Calculated properties

Within r2SCAN+rVV10, a (101)-oriented anti-Ruddlesden–Popper Ba₄As₂O surface (outermost layer BaO, subsurface Ba, from the bulk band edges) is found to have an ionisation energy of 2.13 eV.
The (01-1) surface of In2O(PO4) (space group P-1) (ending in O over O, from the bulk band edges) was studied in HSE06, where its ionisation energy equals 7.18 eV.
Within HSE06, a (0001)-oriented K₄Ru(NO₂)₆ surface (space group R3̄) (outermost layer K, subsurface 3 O, from the bulk band edges) is found to have an ionisation energy of 5.15 eV.
a (103)-oriented Ba₂Ag₂NiO₂Se₂ surface (space group I4/mmm) (outermost layer a half layer of OSe₂, subsurface BaAg, from the bulk band edges) was studied in r2SCAN, where its ionisation energy equals 4.71 eV.
Within HSE06, a (100)-oriented Sr₄Hf₃O₁₀ surface (space group I4/mmm) (outermost layer Sr₄Hf₃O₁₀, subsurface Sr₄Hf₃O₁₀, from the bulk band edges) is found to have an ionisation energy of 5.32 eV.
a (101)-oriented Sr₄As₂O surface (space group I4/mmm) (outermost layer SrO, subsurface Sr, from the bulk band edges) was studied in HSE06, where its ionisation energy equals 2.51 eV.
Within r2SCAN+rVV10, the (101) surface of Cs2MgCl4 (space group Pnma) (ending in half a plane of Cl over half a plane of Cl and CsMg, from the bulk band edges) is found to have an ionisation energy of 7.58 eV.
Within HSE06, the (001) surface of Sr3Pt2O6 (space group C2/c) (ending in Sr over O, from the bulk band edges) is found to have an ionisation energy of 4.11 eV.
The (10-1) surface of Pb2(HF2)(PF6)F2 (space group P-1) (ending in 2 F over F, from the bulk band edges) was studied in r2SCAN+rVV10, where its ionisation energy equals 8.41 eV.
The (011) surface of LaCuTeSe (space group P21/c) (ending in Cu over Te, from the bulk band edges) was studied in HSE06, where its ionisation energy equals 4.74 eV.
a (100)-oriented β-CuGaO₂ surface (outermost layer O, subsurface Ga, O and Cu, from the bulk band edges) was studied in r2SCAN, where its ionisation energy equals 5.07 eV.
a (100)-oriented BaBi₂F₈ surface (space group C2/m) (outermost layer 2 F, subsurface F, from the bulk band edges) was studied in HSE06, where its ionisation energy equals 8.14 eV.
Within r2SCAN+rVV10, the (01-1) surface of AgBSe2 (space group P-1) (ending in Se over B and Ag, from the bulk band edges) is found to have an ionisation energy of 5.66 eV.
Within HSE06, the (01-11) surface of Sm2O2Se (space group P-3m1) (ending in O over Sm, from the bulk band edges) (remark: 4f levels left out) is found to have an ionisation energy of 5.41 eV.
Within r2SCAN+rVV10, a (010)-oriented C₁₆H₁₀AgClN₂O₄ surface (space group Pc) (outermost layer O, subsurface 2 H (out of C₂H₂N₂), 2 C (out of C₂H), ClO (out of C₂H₂ClO), C₂H₂O₂, C₂H₂ (out of C₂H₂ClO), H (out of C₂H), H, AgC₂, 2 C, C₂N₂ (out of C₂H₂N₂) and CH₂, from the bulk band edges) is found to have an ionisation energy of 7.20 eV.
a (110)-oriented zircon-type TmVO₄ surface (outermost layer 2 O, subsurface TmV, from the bulk band edges) was studied in HSE06 (remark: 4f levels left out), where its ionisation energy equals 9.03 eV.
a (110)-oriented Ag₂HgGeTe₄ surface (space group I4̄) (outermost layer AgGeTe₂, subsurface Te, from the bulk band edges) was studied in r2SCAN+rVV10, where its ionisation energy equals 4.92 eV.
Within r2SCAN, the (101) surface of BaB4O7 (space group Pnma) (ending in B2O3 over BaO2, from the bulk band edges) is found to have an ionisation energy of 6.35 eV.
a (110)-oriented Sr₂GaTaO₆ surface (space group I4/m) (outermost layer Sr₂O₂, subsurface O, from the bulk band edges) was studied in r2SCAN, where its ionisation energy equals 4.38 eV.
Within HSE06, a (001)-oriented Rb₂ZnBr₄ surface (space group P2₁/c) (outermost layer Br, subsurface Rb, from the bulk band edges) is found to have an ionisation energy of 6.85 eV.
Within r2SCAN, a (100)-oriented Sr₈PtSi₂O₁₄ surface (space group C2) (outermost layer O, subsurface O and Sr, from the bulk band edges) is found to have an ionisation energy of 4.22 eV.
Within r2SCAN+rVV10, a (120)-oriented GeF₂ surface (space group Pnma) (outermost layer F, subsurface Ge, from the bulk band edges) is found to have an ionisation energy of 7.32 eV.
Within r2SCAN, the (111) surface of Heusler Ru2TiSn (space group Fm-3m) (ending in half a plane of Ti over Ru, from the bulk band edges) is found to have an ionisation energy of 2.90 eV.
Within r2SCAN+rVV10, a (100)-oriented alpha-La₂S₃ surface (outermost layer S, subsurface S and LaS, from the bulk band edges) is found to have an ionisation energy of 6.08 eV.
Within r2SCAN, a (100)-oriented CuAu-ordered InGaP₂ surface (outermost layer GaP, subsurface InP, from the bulk band edges) is found to have an ionisation energy of 5.51 eV.
Within HSE06, the (001) facet of Ni₃Mo₂O₈(TeO₃) (space group C2/m) (outermost layer 2 O, subsurface O, from the bulk band edges) is found to have an ionisation energy of 8.46 eV.
Within r2SCAN, a (101̄)-oriented LaMo₂SbO₉ surface (space group C2/c) (outermost layer Sb, subsurface a half layer of O, O, O, Mo, a half layer of O and MoO, from the bulk band edges) is found to have an ionisation energy of 6.96 eV.
Within HSE06, a (110)-oriented Ba₂PdO₃ surface (space group Immm) (outermost layer O, subsurface Ba₂PdO₂, from the bulk band edges) is found to have an ionisation energy of 5.39 eV.
a (011̄2)-oriented 51R-SiC surface (outermost layer C (out of Si₃C₃), subsurface SiC (out of Si₅C₅), Si₂C₂ (out of Si₃C₃), a half layer of Si₂C₂ and Si₂C₂, from the bulk band edges) was studied in r2SCAN, where its ionisation energy equals 5.99 eV. In the lab, SiC (cubic, F-43m) shows an ionisation energy of 7 eV (photoemission threshold).
Within r2SCAN, a (001)-oriented monoclinic La₂Ti₂O₇ surface (outermost layer O, subsurface O, La, O, O and La, from the bulk band edges) is found to have an ionisation energy of 6.76 eV.
a (001)-oriented Cu₂Ga₂Se₃S surface (space group C2) (outermost layer Cu, subsurface Se, from the bulk band edges) was studied in HSE06, where its ionisation energy equals 5.58 eV.
Within r2SCAN+rVV10, the (100) surface of Ag2FeSnSe4 (space group Pmn21) (ending in half a plane of Ag2Se2 over FeSnSe2, from the bulk band edges) is found to have an ionisation energy of 5.60 eV.